DFT results

Compound & Symmetry & Case & Theory & Volume [Å³/atom] \\
\hline
CsKAuP & P21/m & at 2 GPa & PET-OMAD-S (machine-learned potential) & 28 \\